With r2SCAN, we obtain for hexagonal Hf$_2$Co$_3$Al in P6$_3$/mmc a density of 11.20 g/cm3, an E$_{compound}$ − E$_{competing}$ phases of 141 meV per atom, an energy of cohesion of 5.45 eV per atom and a Fermi-level density of states of 0.83 per eV per atom.